First-principles data

Compound  Symmetry  System  experiment  Functional  Remark  Result
Nb2SC MAX phase  P6_3/mmc  -  -  PBEsol  -  volume 13.3 Å³ per atom
YScInN3  Imm2  -  -  SevenNet-l3i5 (machine-learned potential)  -  volume 13.2 Å³ per atom
AuGaO2  P63/mmc  neutral Au vacancy, 32-atom cell  -  PBE  doubtful  density of states within about 0.4 eV of the Fermi level 0.143 states/eV per atom
η2-AlCu(100) surface  -  t_film = 6.0 Å  bulk AlCu (C2/m): band gap = 0 eV (metallic, no gap)  WC  -  computed band gap 0.00 eV